Mg₃B₆C₈ [P2₁/c] / DFT-HSE06 / calculated minimum vertical gap between the valence and conduction bands 1.39 eV
Y2Si3O3N4 [P-421m] / DFT-HSE06 / calculated minimum vertical gap between the valence and conduction bands 4.80 eV
orthorhombic SiS₂ / DFT-HSE06 / calculated minimum vertical gap between the valence and conduction bands 4.36 eV
Fe₂AgNaS₄ [P2₁] / DFT-HSE06 / calculated minimum vertical gap between the valence and conduction bands 2.27 eV